Simulation summary

Task: estimate the PBEsol on HSE06 geometries result for the point defect Ni_Hf in m-hafnium oxide (charge +1, spin 1/2, about C1 symmetry, nucleus: O with 3 Hf at 2.04 to 2.17 Å, 2.79 Å from the atom with the most spin) (remark: a lower, rearranged state exists; the ground state is unsure).
Answer: isotropic ¹⁷O hyperfine coupling a -4.83 MHz, axial ¹⁷O hyperfine coupling b (A∥ = a + 2b) -9.54 MHz, quadrupole coupling eQVzz/h of ¹⁷O 0.89 MHz and net spin on the atom (in its Voronoi cell) 0.060 electrons

Task: estimate the r²SCAN on HSE06 geometries result for Cu on Zn's site next to a vacancy of O in wurtzite ZnO (P63mc) (charge +2, spin 1/2, about Cs symmetry, nucleus: O with 1 Cu at 1.85 Å and 3 Zn at 1.97 to 2.02 Å, 1.85 Å from the atom with the most spin, mean of 2 alike) (remark: in a test radical the isotropic part was over 25% off the all-electron value).
Answer: isotropic ¹⁷O hyperfine coupling a -18.4 MHz and axial ¹⁷O hyperfine coupling b (A∥ = a + 2b) -15.6 MHz

Task: estimate the HSE06 result for the V_O-N_O complex in monoclinic HZO (Pc) (polar orthorhombic phase, Hf and Zr in alternate (001) planes, charge 0, spin 1/2, on the O site with 1 Hf and 2 Zr at a mean 2.11 Å and the O site with 2 Hf and 2 Zr at a mean 2.19 Å, about C1 symmetry, nucleus: O with 2 Zr at 2.14 to 2.16 Å and 2 Hf at 2.14 to 2.28 Å, 2.16 Å from the atom with the most spin).
Answer: isotropic ¹⁷O hyperfine coupling a -15.0 MHz, axial ¹⁷O hyperfine coupling b (A∥ = a + 2b) -2.11 MHz, quadrupole coupling eQVzz/h of ¹⁷O -1.18 MHz, field-gradient asymmetry η 0.82, net spin on the atom (in its Voronoi cell) 0.015 electrons and net s spin on the atom (in its PAW sphere) 0.002 electrons

Task: estimate the r²SCAN on HSE06 geometries result for the point defect C_O in alpha-quartz silica (P3_221) (charge 0, spin 1, about C1 symmetry, nucleus: O with 2 Si at 1.61 Å, 3.3 Å from the atom with the most spin) (remark: in a test radical the isotropic part was over 25% off the all-electron value).
Answer: isotropic ¹⁷O hyperfine coupling a -3.26 MHz and axial ¹⁷O hyperfine coupling b (A∥ = a + 2b) -0.90 MHz